First-principles data

When calcium orthotellurate [P21/c, no. 14] (calculated at 300 K) is calculated with DFT-r2SCAN, the median heat-carrier MFP is 27 nm, the thermal-conductivity-weighted median phonon group velocity is 3.6 km s⁻¹ and the median relaxation time τ of the heat carriers is 5.4 ps.